Hf13Ge2N12 in R-3m; r2SCAN; D_calc: 13.01 g/cc; ΔE vs. competing phases: 49 meV per atom; E_coh: 7.19 eV per atom; N(E_F): 0.21 per eV per atom